- Si3≡Si• dangling bond near the HfO<sub>2</sub>/Si(001) interface, 0.7 Å into the Si from interface 2, the lower (001) face of Si against HfO2, total charge 0, reaction: Si-F + H2O → Si-OH + HF: HSE06 (remark: one path at one site in one model; an end point may not be fully relaxed; the path dips below its end; not checked against measurements) energy of the final state relative to the neutral passivated site alone and H2O in the gas -0.23 eV